First-principles data

Within r²SCAN, BaMoSe3 (P63/mmc) is found to have a lattice constant a of 7.087 Å, a lattice constant c of 6.044 Å, a density of 5.940 g/cm³, a mean distance to the nearest neighbour of 2.768 Å, a shortest distance from Se to its first shell of neighbours of 2.574 Å and a longest distance from Se to its first shell of neighbours of 2.574 Å.
Within HSE06, SrMg2Au2Pb2 (R-3m) is found to have a volume of 25 Å³ per atom.
UCuP2 (I4/mmm) (+1.5% (001) biaxial strain) was studied in PBEsol, where its calculated band gap equals 0.0 eV.
Within HSE06, AuAgS4 (P2/c) ((001) in-plane biaxial strain of +3%, no out-of-plane cell relaxation) is found to have a mean distance to the nearest neighbour of 2.192 Å, a shortest distance from S to its first shell of neighbours of 2.041 Å and a longest distance from S to its first shell of neighbours of 2.041 Å.
CsBe4As3 (P4/mmm) (-1.5% uniaxial strain along [001]) was studied in B3PW91, where its calculated band gap equals 1.6 eV.
ordered Cd0.5Zn0.5Te (Amm2) was studied in OFR2, where its volume equals 27 Å³ per atom.
Within OFR2, In2Rh (I4/mcm) is found to have a density of states within about 0.4 eV of the Fermi level of 0.504 states/eV per atom.
Within HSE06, Ag3PS4 (I-42m) is found to have a lattice constant a of 5.691 Å, a lattice constant c of 10.87 Å, a density of 4.557 g/cm³, a mean distance to the nearest neighbour of 2.248 Å, a shortest distance from P to its first shell of neighbours of 2.050 Å and a longest distance from P to its first shell of neighbours of 2.050 Å.
Within PBEsol, Mo3Ru2Ni (P-6m2) is found to have a bulk modulus of 283 GPa.
In4CaBi2 (C2/m) was studied in r²SCAN (remark: doubtful: it includes the strain energy of another functional's geometry), where its formation energy equals -0.2 eV per atom.
Within r²SCAN, Ta2Co (I4/mcm) (+1.6% [001] uniaxial strain, lateral dimensions fixed) is found to have a mean distance to the nearest neighbour of 2.579 Å, a shortest distance from Ta to its first shell of neighbours of 2.606 Å and a longest distance from Ta to its first shell of neighbours of 3.225 Å.
Within PBEsol, Sr4SbAsBr2 (I-4m2) is found to have a volume of 33 Å³ per atom.
Within PET-OMAD-S (machine-learned potential), NaGaW2O8 (P-3m1) is found to have a shear modulus (Hill average) of 24.98 GPa, a Young's modulus (Hill average) of 64.51 GPa, an elastic constant C11 of 130.1 GPa, an elastic constant C12 of 64.63 GPa, an elastic constant C13 of 24.94 GPa and an elastic constant C33 of 49.53 GPa.
Within PBEsol, Cr3GaN (Cmcm) (remark: doubtful) is found to have a net magnetic moment of 0.1 μB per atom.
Within MEAM (force field), Fe3Al (Fm-3m) (-2.4% uniaxial strain along [111]) is found to have a volume of 12 Å³ per atom.
VMnCoPt (Pmmm) was studied in LDA, where its orbital moment of the most magnetic element equals 0.024 μB.